Calculated properties

At the HSE level, the point defect Ti_Cr (next to 2 Br and 4 Te) in a sheet of BrCr2ITe2 (1 out of 12) shows a near-Fermi-level density of states (DOS, window half-width ≈ 0.4 eV) of 0.101 states/eV per atom, a spin polarization near the Fermi level of 67.83 %, a net spin magnetic moment per cell of 34.21 Bohr magnetons and a maximum atom-resolved spin moment of 3.351 Bohr magnetons.